DFT results

| crystal | space group | method | computed minimum direct energy gap [eV] | expt. |
|---|---|---|---|---|
| Bi2O3 | R3m | r2SCAN+rVV10 | 2.952 | Bi2O3 (β, tetragonal, P-421c): band gap 2.58 eV |